{"formula": "ZrRuSi", "sg": "#189", "case": "at the r2SCAN equilibrium geometry", "xc": "HSE06 + Boltzmann transport with a constant mean free path", "remark": "the same calculation in r2SCAN missed its lab check; so anisotropic that a polycrystal's value can lie far from the mean", "apparent carrier concentration from the magnitude of the mean Hall coefficient at 295 K [×10²² cm⁻³]": 1.57, "Hall mobility at 295 K normalized to a 1 nm mean free path [cm2/V·s]": 2.54}
{"formula": "Rh6Sn4B", "sg": "#194", "case": "at the r2SCAN equilibrium geometry", "xc": "LAK + Boltzmann transport with a constant mean free path", "remark": "the same calculation in r2SCAN missed its lab check; so anisotropic that a polycrystal's value can lie far from the mean", "apparent carrier concentration from the magnitude of the mean Hall coefficient at 295 K [×10²² cm⁻³]": 0.967, "Hall mobility at 295 K normalized to a 1 nm mean free path [cm2/V·s]": 1.81}
{"formula": "YZnSn", "sg": "#194", "case": "at the r2SCAN equilibrium geometry", "xc": "r2SCAN + spin-orbit coupling + Boltzmann transport with a constant mean free path", "remark": "the same calculation in r2SCAN missed its lab check", "apparent carrier concentration from the magnitude of the mean Hall coefficient at 295 K [×10²² cm⁻³]": 0.421, "Hall mobility at 295 K normalized to a 1 nm mean free path [cm2/V·s]": 2.63}
{"formula": "LaRuSi", "sg": "P4/nmm", "case": "r2SCAN structure", "xc": "r2SCAN + Boltzmann transport with a constant mean free path", "remark": "this method missed its lab check", "apparent carrier concentration from the magnitude of the mean Hall coefficient at 295 K [×10²² cm⁻³]": 5.61, "Hall mobility at 295 K normalized to a 1 nm mean free path [cm2/V·s]": 0.720}
{"formula": "Sc4Ir7Si6", "sg": "Im-3m", "case": "r2SCAN structure", "xc": "r2SCAN + spin-orbit coupling + Boltzmann transport with a constant mean free path", "remark": "the same calculation in r2SCAN missed its lab check; the mean Hall coefficient's sign depends on the scattering that is assumed", "apparent carrier concentration from the magnitude of the mean Hall coefficient at 295 K [×10²² cm⁻³]": 34.0, "Hall mobility at 295 K normalized to a 1 nm mean free path [cm2/V·s]": 0.0735}
{"formula": "NiAs-type NiBi", "sg": "#194", "case": "at the r2SCAN equilibrium geometry", "xc": "HSE06 + Boltzmann transport with a constant mean free path", "remark": "the same calculation in r2SCAN missed its lab check", "apparent carrier concentration from the magnitude of the mean Hall coefficient at 295 K [×10²² cm⁻³]": 5.99, "Hall mobility at 295 K normalized to a 1 nm mean free path [cm2/V·s]": 1.09}
{"formula": "Sc3Cu4Ge4", "sg": "Immm", "case": "r2SCAN structure, axes a < b < c", "xc": "PBEsol + Boltzmann transport with a constant mean free path", "remark": "the same calculation in r2SCAN missed its lab check; so anisotropic that a polycrystal's value can lie far from the mean", "apparent carrier concentration from the magnitude of the mean Hall coefficient at 295 K [×10²² cm⁻³]": 0.740, "Hall mobility at 295 K normalized to a 1 nm mean free path [cm2/V·s]": 2.92}
{"formula": "La2Rh3Si5", "sg": "#72", "case": "after r2SCAN structural relaxation, unit cell with c < a < b", "xc": "PBEsol + Boltzmann transport with a constant mean free path", "remark": "the same calculation in r2SCAN missed its lab check", "apparent carrier concentration from the magnitude of the mean Hall coefficient at 295 K [×10²² cm⁻³]": 1.67, "Hall mobility at 295 K normalized to a 1 nm mean free path [cm2/V·s]": 1.55}